DFT results

Calculations on the RuWGe2 (110) surface (Fm-3m, cubic) (d_slab = 6.5 Å) with HSE06 hybrid DFT yield a work function of 4.57 eV.

Calculations on Sn3Si5 (I-42m, tetragonal) with WC yield a calculated largest gap near E_F of 0.457 eV and a calculated gap between the highest occupied and lowest unoccupied levels of 0.457 eV.

With DFT (PBEsol), we obtain for a Zr dopant on a Bi site in eulytite (Bi4Si3O12) (substitution level 1/8) a total spin moment m_s of the cell of 1 μ_B and a largest single-site spin moment (m_max) of 0.170 μ_B.

With SOGGA, we obtain for W3VCN3 (P3m1, trigonal) an electronic DOS in a window of about ±0.4 eV centered on the Fermi energy of 0.415 states/eV per atom.